Simulation summary

Q: What does DFT (PBEsol) give for the band of the O-H stretch of OH bonded to Hf (the 3rd highest in wavenumber of 3 such; one mode per cell) at the reacting site before the step Hf-O-H* + SiMe3(NMe2) → Hf-O-SiMe3* + HNMe2 (earlier: HfCl4 binds at O-H and loses Cl as HCl, then H2O replaces the grafted group's Cl with OH, releasing HCl (three times)) on α-cristobalite SiO2(101) surface with 4.9 single silanol groups per nm² (1.6 nm² cell)?
A: The mean length of the bonds involved in the stretch is 0.973 Å.

Task: estimate the rev-vdW-DF2 result for the band of the Si-H stretch of SiH3 bonded to Si (mixed with the Si-H stretch of SiH3 bonded to C; one mode per cell) at the reacting site after the step Si2H6(g) → SiH3* + SiH3* (at the two atoms of one dimer (bare Si and bare C)) on Si(001)-(2×1) surface terminated with hydrogen except at the reaction site (2.4 nm² cell) (remark: the product may have lower forms).
Answer: mean length of the bonds involved in the stretch 1.497 Å